Calculated properties

## Al2O3 on (0001) Al0.25Ga0.75N, interstitial H (charge -1; 4.8 Å into the Al0.25Ga0.75N from the interface at the N face (000-1) of Al0.25Ga0.75N; nearest its centre are H at 0.0 Å, Al at 1.7 Å and Ga at 1.8 Å) in a stack
PBEsol on HSE06 geometries results
remark: atoms' shifts narrowly missed their lab check; one small model of the interface; the glass has partly ordered
defect-induced initial-state Al 2p CLS of a single atom at 1.7 Å from the centre of the defect: -0.55 eV
defect-induced initial-state Ga 2p CLS of a single atom at 1.8 Å from the centre of the defect: -0.66 eV
defect-induced initial-state Ga 2p CLS of a single atom at 1.9 Å from the centre of the defect: -0.65 eV
defect-induced ΔEB(N 1s) (initial state, one atom 2.3 Å from the defect center, 3rd highest of 3 distinct values there): -0.72 eV
defect-induced initial-state N 1s binding-energy shift for one atom 2.3 Å from the defect center (2nd highest value among 3 site types at that distance): -0.56 eV
initial-state N 1s binding-energy shift caused by the defect (mean over 2 atoms 2.3 Å from the defect's centre, the highest in value of 3 sorts there): -0.47 eV

## amorphous In-Ga oxide (In:Ga = 2:1), O atom (bonded to 2 In and 1 Ga; 2.48 Å from the defect) at interstitial H (charge +1; as a hydroxyl; nearest metals Ga at 2.4 Å, In at 2.6 Å, Ga at 2.9 Å, In at 2.9 Å and In at 3.1 Å)
HSE06 on r²SCAN geometries results
remark: such values missed their lab check; a learned potential made the glass
¹⁷O C_Q: 5.67 MHz